crystal; space group; case; functional; remark; result; experiment
ZnRuGa; Pmmm, No. 47; at the lattice parameters of MgRuGa; SOGGA; without LO-TO splitting; highest phonon wavenumber at q = 0 (without LO–TO splitting) 306 1/cm; -
Cd2Zn3SSe4; R3m, No. 160; -; PBEsol; -; lowest zone-center optical phonon frequency (negative if imaginary) 28.30 1/cm; -
BaY; P63/mmc; -; PET-MAD-S 1.6 (machine-learned potential); -; ΔHf 0.29 eV atom⁻¹; -
L10 MnPd; -; uniaxial strain ∥ [001]: +3%, transverse dimensions constant; LDA; -; "electronic density of states near the Fermi level (within about 0.4 eV) 0.526 states/eV per atom; highest spin moment of any atom 3.645 μ_B"; unstrained MnPd (CuAuI type, P4/mmm): ordered moment 4.4 μB (for Mn, 298 K, neutron diffraction)
NaInSnF6; P312, No. 149; (0001) biaxial strain, ε∥ = +1%, ε⊥ = 0; PBEsol; without LO-TO splitting; highest phonon wavenumber at q = 0 (without LO–TO splitting) 517 1/cm; -
ordered Zr0.5Ti0.5Br4; P2, No. 3; at the lattice parameters of HfZrBr8; HSE06+D3; -; "average nearest-neighbour interatomic distance 2.479 angstrom; mean distance d_avg of the 6 nearest atoms from the Ti site 2.531 angstrom"; -
O1-NiO2; P-3m1, No. 164; shear strain of +1.2% between the [1-100] and [0001] directions; MACE-MPA-0+D3(BJ) (machine-learned potential); doubtful: it relaxed to a cell whose proportions differ from the given one's by over 8%; lowest zone-center optical phonon frequency (negative if imaginary) 435.5 1/cm; -
Ba2Mg2P2O; I4/mmm, No. 139; -; mBEEF; -; V/N 22.4 Å^3/atom; -
Au3NbTe4; P-43m, No. 215; -3% (110) biaxial strain; r2SCAN; -; V/N 29.8 Å^3/atom; -
AlB2N2P; I-4m2; -; r2SCAN; without LO-TO splitting; highest phonon wavenumber at q = 0 (without LO–TO splitting) 957 1/cm; -
ordered GeS0.6Te0.4; C2/m, No. 12; -; SevenNet-l3i5 (machine-learned potential); -; "arithmetic mean of the Voigt and Reuss shear moduli 27.58 GPa; VRH Young's modulus 68.85 GPa; ν_VRH 0.248; polycrystalline longitudinal sound velocity 3.986 km/s; aggregate shear-wave velocity VS 2.307 km/s; θD from the mean sound velocity 268.5 K"; -
L10 NiFe; P4/mmm; +3% uniaxial strain along [100]; r2SCAN+SOC; -; "electronic density of states near the Fermi level (within about 0.2 eV) 0.678 states/eV per atom; highest spin moment of any atom 2.949 μ_B; largest single-atom μ_orb (magnitude) 0.048 μ_B"; unstrained Fe0.5Ni0.5 (alloy, Fm-3m): ordered moment 2.54 μB (single crystal, for Fe, 300 K, disordered, neutron scattering)